{"compound": "Li₄Dy₃ScSe₈", "space_group": "R3̄m, #166", "method": "DFT-r2SCAN", "cell volume per atom [Å³/atom]": 22}
{"compound": "Ca₂IrPd₃As₄", "space_group": "P4̄m2, #115", "method": "DFT-r2SCAN", "resistivity–mean free path product along the worst axis [×10⁻¹⁶ Ω m²]": 29.9}
{"compound": "CoRuAl2", "space_group": "P4/mmm", "method": "DFT-r2SCAN", "unscreened Drude ħω_p [eV]": 4.57, "ħω of the lowest plasmon [eV]": 20.98, "opaque-surface solar absorptance α_sol [%]": 44, "visible light transmittance of a 10 nm film [%]": 28, "interband ε2 averaged over 800–2500 nm": 29}
{"compound": "Na2Ga2Te3S", "space_group": "C2", "method": "r²SCAN with spin–orbit coupling", "valence-band spin-splitting energy [meV]": 13, "valence-band spin-splitting coefficient α [eV Å]": 0.30, "spin splitting of the conduction band [meV]": 7, "conduction-band spin-splitting coefficient α [eV Å]": 0.27}
{"compound": "Tl₂U₃HfO₁₂", "space_group": "R3̄m, #166", "method": "DFT-r2SCAN", "energy above the convex hull [meV atom⁻¹]": 55, "atomisation energy per atom [eV/atom]": 6.32, "crystallographic density Dx [g/cm3]": 7.32, "E_form (SOC) [eV/atom]": -2.950}
{"compound": "HgHfS2", "space_group": "R3m", "method": "r²SCAN+rVV10", "distance between the nearest hafnium and sulfur atoms [Å]": 2.54, "distance between the nearest mercury and sulfur atoms [Å]": 3.56}
{"compound": "FeCo2AlC", "space_group": "P4/mmm", "method": "DFT-r2SCAN", "Drude plasma frequency [eV]": 2.63, "r.m.s. Fermi speed [×10⁵ m/s]": 2.94, "ρ0 × λ [×10⁻¹⁶ Ω m²]": 21.0, "lowest Drude plasma frequency [eV]": 2.08, "largest principal plasma frequency [eV]": 3.49, "resistivity × MFP along the best axis [×10⁻¹⁶ Ω m²]": 12.0}
{"compound": "Ag₂Cu₂AsO₆", "space_group": "C2/m, #12", "method": "r²SCAN+U", "mean Bader effective charge QB of Ag [e]": 0.76, "mean Bader effective charge QB of Cu [e]": 1.24, "mean Bader effective charge QB of As [e]": 2.79, "mean Bader effective charge QB of O [e]": -1.13}